optB86b-vdW predicts that rock-salt SrS in Fm-3m (+0.5% uniaxial strain along [001]) has a hole mass (harmonic mean over directions) of 0.522 m_e, an energy relative to the unstrained cell of 0.215 meV/atom and a uniaxial stress, positive in tension of 0.585 GPa. WC predicts that rock-salt CaS in Fm-3m (+2% uniaxial strain along [001], other dimensions held) has a hole mass (harmonic mean over directions) of 0.479 m_e. r2SCAN predicts that MgHgS2 in P-4m2 (+2% biaxial strain in the (001) plane, other dimensions held) has a hole mass (harmonic mean over directions) of 0.412 m_e, an energy relative to the unstrained cell of 7.233 meV/atom and a mean in-plane stress, positive in tension of 2.373 GPa. WC gives SrPb3Te4 in No. 221 a hole mass (harmonic mean over directions) of 0.125 m_e. PBEsol gives magnesium aluminate spinel in No. 227 a hole mass (harmonic mean over directions) of 2.479 m_e. PBEsol gives GaBPSb in No. 156 a hole mass (harmonic mean over directions) of 0.235 m_e, a shear modulus (Hill average) of 65.51 GPa, a Young's modulus (Hill average) of 158.9 GPa, an elastic constant C11 of 193.6 GPa and an elastic constant C12 of 49.29 GPa. LDA gives low quartz (silica) (under biaxial strain of -1% in the (0001) plane) (remark: doubtful) a hole mass (harmonic mean over directions) of 3.422 m_e. r2SCAN predicts that Ga2AlAs3 in No. 119 (under uniaxial strain of +2.25% in the [100] direction) has a hole mass (harmonic mean over directions) of 0.163 m_e, an energy relative to the unstrained cell of 4.259 meV/atom and a uniaxial stress, positive in tension of 2.591 GPa. LDA predicts that KCuTe in No. 129 (remark: doubtful) has a hole mass (harmonic mean over directions) of 0.305 m_e. GLLB-SC gives scheelite-type calcium molybdate (remark: doubtful) a hole mass (harmonic mean over directions) of 2.375 m_e. PBE+D3(BJ) gives AlIn2P2As in I-4m2 a hole mass (harmonic mean over directions) of 0.179 m_e. PBE gives YGaN2 in P3m1 (-3% biaxial strain in the (0001) plane, other dimensions held) a hole mass (harmonic mean over directions) of 2.357 m_e, an energy relative to the unstrained cell of 23.74 meV/atom and a mean in-plane stress, positive in tension of -8.761 GPa. PBEsol predicts that ordered Sc0.5Al0.5N in No. 160 (remark: doubtful) has a hole mass (harmonic mean over directions) of 2.230 m_e. GLLB-SC gives BaSrNBr in No. 10 (remark: doubtful) a hole mass (harmonic mean over directions) of 1.766 m_e. WC predicts that 3C-silicon carbide (uniaxially strained by +2.4% along [110], zero transverse strain) has a hole mass (harmonic mean over directions) of 0.489 m_e. In the lab, unstrained SiC (3C, F-43m) shows a hole mass of 0.45 m_e. PBEsol gives rock salt calcium selenide in No. 225 a hole mass (harmonic mean over directions) of 0.377 m_e, a shear modulus (Hill average) of 34.87 GPa, a Young's modulus (Hill average) of 85.58 GPa, an elastic constant C11 of 118.9 GPa and an elastic constant C12 of 18.98 GPa. LAK gives Al3AsSb2 in No. 156 a hole mass (harmonic mean over directions) of 0.219 m_e, a shear modulus (Hill average) of 37.19 GPa, a Young's modulus (Hill average) of 91.67 GPa, an elastic constant C11 of 111.1 GPa and an elastic constant C12 of 31.52 GPa. LDA gives ordered Sc0.5In0.5N in No. 123 (3 GPa) (remark: doubtful) a hole mass (harmonic mean over directions) of 0.495 m_e. PBE+D3 predicts that antifluorite potassium telluride (+2% (001) biaxial strain, out-of-plane dimension fixed) (remark: doubtful) has a hole mass (harmonic mean over directions) of 2.458 m_e. GLLB-SC predicts that LiNCO in No. 160 (remark: doubtful) has a hole mass (harmonic mean over directions) of 2.555 m_e. GLLB-SC gives calcium cyanamide in No. 166 (+1.6% (0001) biaxial strain, out-of-plane dimension fixed) a hole mass (harmonic mean over directions) of 1.154 m_e. PBEsol gives MgZn2O3 in No. 119 (under uniaxial strain of +1.5% in the [001] direction) a hole mass (harmonic mean over directions) of 0.682 m_e, a shear modulus (Hill average) of 41.17 GPa, a Young's modulus (Hill average) of 112.2 GPa, an elastic constant C11 of 213.6 GPa and an elastic constant C12 of 72.56 GPa. PBEsol gives beryllium tungstate in No. 216 (remark: doubtful) a hole mass (harmonic mean over directions) of 2.242 m_e. r2SCAN predicts that α-germanium telluride (under biaxial strain of -2% in the (0001) plane) has a hole mass (harmonic mean over directions) of 0.173 m_e, an energy relative to the unstrained cell of 6.656 meV/atom and a mean in-plane stress, positive in tension of -1.895 GPa. When GeTe (R3m) is measured, the hole mass is 0.3 m_e (2e+20 carriers per cm³, density-of-states).